DFT results

lithium gallium diselenide (LiGaSe$_{2}$) (Pccm) / PET-OMat-S (machine-learned potential) (remark: doubtful: it includes the strain energy of another functional's geometry) / ΔE relative to the Ibam configuration 7.814 meV/atom